First-principles data

cubic VFeSb / PBE0 / calculated band-gap energy 2.14 eV
Ba<sub>3</sub>GeO<sub>5</sub> in P-43m / DD-PBE0 / calculated band-gap energy 4.92 eV